Computed values

When TlRb3F4 in Pm-3m is calculated with r2SCAN, the theoretical bandgap energy is 4.27 eV.
When ZrKNTe in P4/nmm is calculated with r2SCAN, the theoretical density is 4.26 g/cc, the E_coh is 4.74 eV atom⁻¹ and the electronic DOS g(EF) is 0.037 per eV per atom.
When Ni5Pr in P6/mmm is calculated with r2SCAN, the bulk elastic modulus is 153 GPa.
When Ge3AsTe4 in Imm2 is calculated with r2SCAN+rVV10, the formation energy from the elements is 0.03 eV atom⁻¹.
We ran r2SCAN on Pd6B in C2 and found that its bulk elastic modulus is 175 GPa.
When BaNiO2 in Pnma is calculated with r2SCAN+rVV10, the shear modulus μ is 31 GPa and the modulus of elasticity in tension is 84 GPa.
We ran r2SCAN on AlMgYGeO6 in P21/c and found that its theoretical density is 4.44 g/cc, its energy relative to competing phases is 39 meV per atom and its E_coh is 6.01 eV atom⁻¹.
When ThMo6S8 in R-3 is calculated with HSE06, the theoretical Eg^dir is 1.59 eV and the theoretical band-gap energy (incl. SOC) is 1.39 eV.
We ran r2SCAN on the (101) surface of BaLi2SiS4 in I-42m and found that its surface energy γ is 0.59 J/m^2.
When Zr4O3 in R-3m is calculated with PBEsol, the theoretical density is 6.39 g/cc, the energy relative to competing phases is 249 meV per atom and the electronic DOS g(EF) is 0.46 per eV per atom.
We ran r2SCAN on ReLiO4 in Cmcm and found that its weighted surface energy of the Wulff shape is 0.21 J/m^2, its Wulff area ratio A_{hkl}/A_total for the dominant form is 41 %, its flatness of the Wulff polyhedron is 1.5, its equilibrium crystal shape (ECS) elongation is 1.16, its sphericity (Wulff construction) is 0.89 and its E_form (5 nm NP) is -1.962 eV atom⁻¹.
When Ba3Si4Te in Pnma is calculated with HSE06, the theoretical bandgap energy is 1.94 eV.
We ran MS2 on tetragonal Nb5Ge3 and found that its theoretical density is 8.64 g/cc and its electronic DOS g(EF) is 0.46 per eV per atom. In the lab, Nb5Ge3 (I4/mcm) shows a density of 8.55 g/cm³ (W5Si3 type, X-ray density).
We ran HSE06+D3 on Cd2O2HF in R-3m and found that its theoretical Eg^dir is 2.41 eV, its theoretical band-gap energy (incl. SOC) is 2.39 eV, its theoretical density is 6.48 g/cc and its energy relative to competing phases is 88 meV per atom.
We ran r2SCAN on Zn2Mg3O5 in R-3m and found that its theoretical density is 4.99 g/cc, its energy relative to competing phases is 40 meV per atom and its E_coh is 4.62 eV atom⁻¹.
We ran r2SCAN+rVV10 on PdBa2H4 in P1 and found that its V/N is 17.8 Å3/atom.